Calculated properties

We ran r2SCAN+rVV10 on monoclinic niobium telluride (NbTe3) (P21/m) and found that its plasma frequency is 1.52 eV, its Fermi-surface rms average of vF is 3.32 ×10⁵ m/s, its ρ·λ is 73.7 ×10⁻¹⁶ Ω m², its minimum unscreened plasma frequency is 0.62 eV, its largest principal plasma frequency is 2.36 eV and its best-axis ρλ is 31.5 ×10⁻¹⁶ Ω m².
When trigonal yttrium silver zinc fluoride (YAgZnF6) (P-31c) is calculated with r²SCAN, the average volume per atom is 15.0 Å³ per atom.
When orthorhombic magnesium manganese aluminum sulfide (MgMnAlS4) (Imma) is calculated with r²SCAN, the ΔHf is -1.23 eV/atom.
When Rb2Ni(H2P2O7)2·2H2O (P-1) is calculated with r2SCAN+U, the electron occupation of the 3p subshell per phosphorus atom is 1.1, the barycentre of the filled part of the P 3p band referenced to the valence band edge Ev is -5.48 eV, the electron occupation of the 2p subshell per oxygen atom is 5.0 and the barycentre of the filled part of the O 2p band referenced to the valence band edge Ev is -3.16 eV.
We ran r²SCAN on SrMgNi (Immm) and found that its real part ε1 of the complex permittivity for 633 nm light is -7.7 and its imaginary part of the dielectric function at 633 nm is 15.
When rhombohedral cesium uranium rhenium oxide (Cs2U3ReO12) (R-3m) is calculated with r2SCAN+U, the average volume per atom is 18.8 Å³ per atom.
When NiIn2SnO6 (R3) is calculated with r2SCAN+U, the Sn–O nearest-neighbor distance is 2.04 Å, the Ni–O nearest-neighbor distance is 2.07 Å and the In–O nearest-neighbor distance is 2.11 Å.
When tetragonal rubidium actinium fluoride (RbAcF4) (P4/mmm) is calculated with r2SCAN shifted to the HSE06 gap, the direct-transition absorption onset at α = 1 × 10⁴ cm⁻¹ is 8.61 eV, the theoretical E_onset − Eg is 0.22 eV, the direct-transition absorption onset at α = 10 × 10⁴ cm⁻¹ is 9.49 eV, the direct optical absorption coefficient α at λ = 589 nm is 0.00 per μm and the photovoltaic efficiency limit of a 0.5 μm film from direct optical transitions is 0.0 %.
We ran r2SCAN+rVV10 on tetragonal thallium cadmium tin sulfide (Tl2CdSnS4) (I-42m) and found that its pressure coefficient of the band gap dE_g/dP is -71.7 meV/GPa, its theoretical change in band gap per unit volumetric strain is 2.40 eV, its theoretical rate of change of the minimum vertical gap with the natural logarithm of volume is 2.40 eV and its bulk modulus is 33.5 GPa.
When monoclinic potassium sodium indium chloride (KNa2In3Cl6) (C2/m) is calculated with HSE06, the theoretical Eg^dir is 3.50 eV and the theoretical band gap including spin-orbit coupling is 3.37 eV.
We ran r²SCAN on orthorhombic intermetallic Nb3Rh4Cu (Pmma) and found that its small-sphere absorption in water over the 400–700 nm range is 9.7 μm²/μm³ and its small-sphere absorption in water over the 700–1350 nm range is 3.3 μm²/μm³.
When PdAu (Pm-3m) is calculated with r²SCAN, the CIE L* is 82, the a* (CIELAB colour) is 1, the yellowness (b*) is 8 and the chroma in the CIE L*a*b* colour space is 8.